First-principles data

formula	system	method	density of states within about 0.4 eV of the Fermi level [states/eV per atom]
zeta-Fe2N-type tungsten hemicarbide	Cl at the C position, 1 in every 8 substituted	r2SCAN meta-GGA	0.463
tin ditelluride	two-dimensional structure	revPBE	0.464